First-principles data

Crystal & Case & Functional & Remark & Result \\
\hline
polar orthorhombic (Pca21) HfO₂ with Sn on 18.8% of the cation sites & 0 GPa, Hf₂₆Sn₆O₆₄ quasirandom supercell, single configuration, single domain, 1-axis on the long axis, 3-axis on the polarization vector as defined from cubic fluorite & PBEsol & not checked against measurements & stiffness tensor element c11 262 GPa; stiffness tensor element c22 372 GPa; stiffness tensor element c33 356 GPa; stiffness tensor element c23 112 GPa; stiffness tensor element c13 54 GPa; stiffness tensor element c12 105 GPa \\
polar Pca2₁ phase of Hf₀.₅Zr₀.₅O₂ with 12.5 cat.% B and compensating vacancies on 3.12% of O sites & 0 GPa, Hf₁₄Zr₁₄B₄O₆₂ quasirandom supercell, single configuration, single domain, 1-axis on the long axis, 3-axis on the polarization vector as defined from cubic fluorite & LDA & not checked against measurements & stiffness tensor element c11 326 GPa; stiffness tensor element c22 308 GPa; stiffness tensor element c33 356 GPa; stiffness tensor element c23 107 GPa; stiffness tensor element c13 113 GPa; stiffness tensor element c12 111 GPa \\
polar Pca2₁ phase of HfO₂ with 12.5 cat.% Al and compensating vacancies on 3.12% of O sites & (111) film, -2% biaxial strain, Hf₂₈Al₄O₆₂ SQS cell, single domain, axis 1 = long axis, axis 3 ∥ P (fluorite reference) & PBEsol & not checked against measurements; a more distorted form of the stress-free polar phase is lower & stiffness tensor element c11 254 GPa; stiffness tensor element c22 343 GPa; stiffness tensor element c33 327 GPa; stiffness tensor element c23 98 GPa; stiffness tensor element c13 55 GPa; stiffness tensor element c12 95 GPa \\
wurtzite GaN co-doped with Ca (8.33% of cation sites) and Hf (8.33% of cation sites) & (0001) monodomain film, in-plane biaxial strain -2%, a single quasi-random Ga₄₀Ca₄Hf₄N₄₈ configuration & r2SCAN & not checked against measurements & stiffness tensor element c11 321 GPa; stiffness tensor element c12 152 GPa; stiffness tensor element c13 114 GPa; stiffness tensor element c33 335 GPa; stiffness tensor element c44 73 GPa \\
polar Pca2₁ phase of HfO₂ with 12.5 cat.% Gd and compensating vacancies on 3.12% of O sites & (111) film, +2% biaxial strain, Hf₂₈Gd₄O₆₂ SQS cell, single domain, axis 1 = long axis, axis 3 ∥ P (fluorite reference) & r²SCAN+rVV10 & not checked against measurements & stiffness tensor element c11 256 GPa; stiffness tensor element c22 361 GPa; stiffness tensor element c33 367 GPa; stiffness tensor element c23 116 GPa; stiffness tensor element c13 76 GPa; stiffness tensor element c12 105 GPa \\
wurtzite ZnO with Ca on 25% of the cation sites & (0001) film at -3% biaxial strain, one quasi-random Zn36Ca12O48 cell, single domain & r²SCAN+rVV10 & not checked against measurements & stiffness tensor element c11 165 GPa; stiffness tensor element c12 114 GPa; stiffness tensor element c13 105 GPa; stiffness tensor element c33 184 GPa; stiffness tensor element c44 20 GPa \\
wurtzite GaN with Mg on 8.33% of the cation sites and Sn on 8.33% of the cation sites & stress-free, one quasi-random Ga40Mg4Sn4N48 cell, single domain & HSE06 & not checked against measurements & stiffness tensor element c11 338 GPa; stiffness tensor element c12 127 GPa; stiffness tensor element c13 96 GPa; stiffness tensor element c33 351 GPa; stiffness tensor element c44 91 GPa \\
Y-doped wurtzite AlN with Y on 16.7% of cation sites & (0001) monodomain film, in-plane biaxial strain +3%, a single quasi-random Al₄₀Y₈N₄₈ configuration & r2SCAN & not checked against measurements & stiffness tensor element c11 280 GPa; stiffness tensor element c12 106 GPa; stiffness tensor element c13 107 GPa; stiffness tensor element c33 241 GPa; stiffness tensor element c44 110 GPa \\
wurtzite GaN co-doped with Sr (16.7% of cation sites) and Ge (16.7% of cation sites) & single-domain, fully relaxed Ga₃₂Sr₈Ge₈N₄₈ supercell, one special quasi-random structure & PBEsol & not checked against measurements; linear only in small strains & stiffness tensor element c11 237 GPa; stiffness tensor element c12 105 GPa; stiffness tensor element c13 79 GPa; stiffness tensor element c33 225 GPa; stiffness tensor element c44 63 GPa \\
Er-doped wurtzite AlN with Er on 41.7% of cation sites & single-domain, fully relaxed Al₂₈Er₂₀N₄₈ supercell, one special quasi-random structure & r²SCAN+rVV10 & not checked against measurements & stiffness tensor element c11 243 GPa; stiffness tensor element c12 129 GPa; stiffness tensor element c13 126 GPa; stiffness tensor element c33 200 GPa; stiffness tensor element c44 75 GPa \\
wurtzite polymorph of Al₀.₈₃Sc₀.₁₇N with 4.17 vacancies per 100 cation sites charge-balanced by 4.17 vacancies per 100 N sites & single-domain, fully relaxed Al₃₈Sc₈N₄₆ supercell, one special quasi-random structure & PBEsol & - & stiffness tensor element c11 282 GPa; stiffness tensor element c12 129 GPa; stiffness tensor element c13 107 GPa; stiffness tensor element c33 189 GPa; stiffness tensor element c44 90 GPa \\
wurtzite GaN with Sc on 25% of the cation sites, with the dopants filling adjacent basal planes in turn & stress-free, Ga36Sc12N48 cell, single domain & r2SCAN & not checked against measurements & stiffness tensor element c11 309 GPa; stiffness tensor element c12 119 GPa; stiffness tensor element c13 105 GPa; stiffness tensor element c33 320 GPa; stiffness tensor element c44 55 GPa \\